First-principles data

Hf3ZrTa2N6 (C2), +1.2% uniaxial strain along [001]
functional: PBE
atomic volume: 11.5 Å^3/atom

O4TiZr (P-4m2)
functional: PBE
atomic volume: 10.9 Å^3/atom